First-principles data

[HSE06 on r²SCAN+rVV10 geometries] (Ca, Nb) co-doped monoclinic HfO2 (P21/c) with 6.25% Ca and 12.5% Nb on the cation sites, unstressed, disorder represented by a single Hf26Nb4Ca2O64 quasirandom cell (remark: not checked against measurements): HOMO energy relative to the polar Pca2_1 phase, anion-aligned = -0.03 eV, E_CBM − E_CBM(polar Pca21 phase), aligned at the anions = -0.02 eV
[RPBE//rev-vdW-DF2] BH2 on O-precovered Ru(0001) (11.8 O/nm²), A = 1.02 nm² (remark: the same calculation in rev-vdW-DF2 missed its lab check on clean surfaces): E_form using BH3 gas and H2 gas as references = -0.82 eV, coverage-induced change in adsorption energy from the clean surface (positive if weaker) = 0.96 eV
[unimolecular rate theory on CCSD(T)//PBE0-D3(BJ)] gaseous ScCp2Cl, at 10 Pa with 100 Pa N2 as the bath gas (remark: the same calculation in ωB97M-V missed its lab check on main-group rates; faster routes may be missing; the program warned about an electronic state): log k upper limit (base 10, k in s⁻¹) for total one-step unimolecular decomposition at 100 °C = -42.6, log k upper limit (base 10, k in s⁻¹) for total one-step unimolecular decomposition at 200 °C = -27.6, log k upper limit (base 10, k in s⁻¹) for total one-step unimolecular decomposition at 300 °C = -18.1, log k upper limit (base 10, k in s⁻¹) for total one-step unimolecular decomposition at 400 °C = -12.3, T at which k_uni,max = 0.01 s⁻¹ (upper bound, all one-step unimolecular decomposition channels) = 715 °C
[HISS] beta-Si3N4, P on the Si site paired with a missing N atom, N site with 3 Si ligands, mean bond length 1.74 Å, net spin moment 0 μB when the charge is -2 and 1 μB when it is -3 (remark: a lower electronic state was found; it has rearranged away from the named sites; such barriers missed their lab check, and real ones can be far lower): electron capture barrier E_b (classical, CCD, initial charge state q = -2) = 0.05 eV, Marcus electron-capture barrier, q = -2 = 0.03 eV
[PBEsol (partly with r²SCAN force constants) + T-matrix and Boltzmann transport] AlSb [F-43m], interstitial Fe, charge +1, 3 unpaired electrons, no free-carrier scattering, 1e20 defects/cm³ (remark: the same calculation in r2SCAN missed its lab check on dopants that give free carriers; the defect's scattering is probably a little low; leaves out scattering by the defect's spin or reorientation; sensitive to a small gap between the defect's levels): average phonon-defect scattering rate at 0.5 THz due to force-constant changes only = 0.10 ns⁻¹, average phonon-defect scattering rate at 1 THz due to force-constant changes only = 3.4 ns⁻¹, average phonon-defect scattering rate at 1.5 THz due to force-constant changes only = 48 ns⁻¹, average phonon-defect scattering rate at 2 THz due to force-constant changes only = 32 ns⁻¹, average phonon-defect scattering rate at 3 THz due to force-constant changes only = 15 ns⁻¹
[RPBE on r²SCAN geometries] initially bare diamond(100), with symmetric dimers (2×1), then modified (added F: 15.8 per nm²), recoil ejection of F from the surface, momentum imparted along the outward normal to the topmost atom, F, held to the surface by 1 F-C bond, 1.01 nm² surface cell at 0 K (remark: the same calculation in r2SCAN missed its lab check on differences between elements' cohesive energies): rigid dissociation energy for loss of neutral F (no atoms relaxed) = 4.49 eV
[DFT (r2SCAN)] Si substituting for Al at the coincidence interface of Al3Sc(111) with Si-terminated 3C-SiC(111), solute at an Al site, 1.3 Å from the interface plane, 1.16 nm² of interface per solute atom, matching 4:13 surface unit cells, rotated 13.9°, SiC at 4.1% and 4.1% strain (remark: not checked against measurements; an idealized interface, with no sites tried inside the SiC): impurity segregation energy with respect to a substitutional lattice site in bulk Al3Sc (negative if bound) = -0.43 eV
[LAK on r²SCAN geometries] amorphous In-Ga-Zn-O (In:Ga:Zn = 2:1:2), O atom (bonded to 2 In, 1 Ga and 1 Zn; 3.80 Å from the defect) at an O vacancy with one H 2.9 Å away (charge -1; as H on metal; the missing O was bonded to 2 Ga and 1 Zn; the metals nearest to the vacant site are In at 2.1 Å, In at 2.1 Å, Zn at 2.2 Å, Zn at 3.3 Å and Ga at 3.4 Å) (remark: such values missed their lab check; a learned potential made the glass; it may ionize in a larger cell; metals trap two of the electrons, and in HSE06 such forms are almost never as stable as charge +1; includes a lasting rearrangement of the glass): ¹⁷O QCC (C_Q) = -1.14 MHz
[r²SCAN-D4/SMD//B3LYP-D4] NH3-promoted aqueous hydrolysis of the Si-O bond at Si(OH)2-O in the SiO2 ring model Si(OH)2O(SiH2O)4, with 3 extra explicit water molecules and 1 M etchant, via an associative route (remark: this method missed its lab check): G_rel of the reactant complex (RC) at 25 °C, with the infinitely separated reactants set to zero = -6.6 kJ mol⁻¹, Gibbs free energy of the first transition state (Si-O bond formation and H transfer) relative to the separated reactants at 25 °C = 34.2 kJ mol⁻¹, free energy of the adduct intermediate relative to the isolated reactants at 25 °C = 28.1 kJ mol⁻¹, Gibbs energy of the Si–O cleavage transition state (TS2) at 25 °C measured from the reactants at infinite separation = 49.3 kJ mol⁻¹, Gibbs free energy of the product complex relative to the separated reactants at 25 °C = 2.2 kJ mol⁻¹
[HISS] diamond cubic Si [Fd-3m, no. 227], Se substitutional paired with a Te substitutional, N↑ − N↓ equivalent to 1 μB at q = +1 and 0 μB at q = 0 (remark: depends on the cell's size): offset ΔQ of the potential energy curve minima for charge states +1 and 0 = 0.61 amu^½ Å, maximum ionic displacement between the +1 and 0 charge states = 0.04 angstrom
[r²SCAN molecular dynamics] (-111) surface of monoclinic ZrO2, originally clean, then Cl-substituted (O replaced by 2 Cl, 5.3 per nm²), recoil ejection of ZrCl3 from the surface, ZrCl3 given 2.031 eV along the outward surface normal as one unit, bound by 3 Zr-Cl bonds, Zr 1.59 Å beneath the top atom, 1.33 nm² cell, T = 0 K, one MD run, leaving fragment counted as the kicked atoms and any ligands that stayed on them, without those that detached (remark: may be off, as the trajectory didn't conserve energy well): drag-back force on the escaping fragment at 38.04 fs = 2.04 eV/Å, drag-back force on the escaping fragment at 98.04 fs = 1.83 eV/Å, drag-back force on the escaping fragment at 257.04 fs = 0.34 eV/Å, drag-back force on the escaping fragment at 410.03 fs = 0.39 eV/Å
[DFT (r2SCAN)] V_N near the interfaces of Si3N4 on polar-terminated Al0.25Ga0.75N, 1.5 Å on the a-Si3N4 side of interface 1, Al0.25Ga0.75N(0001) metal face, at a site bonded to 1 Ga + 2 Si (remark: one site in one model; a metastable level in HSE06; the defect moves or rebonds away from this site; not converged with the cell's size; the same calculation in HSE06 missed its lab check): thermodynamic charge transition level ε(+1/0) referenced to the Al0.25Ga0.75N valence band maximum = 2.07 eV, thermodynamic charge transition level ε(0/-1) referenced to the Al0.25Ga0.75N valence band maximum = 1.61 eV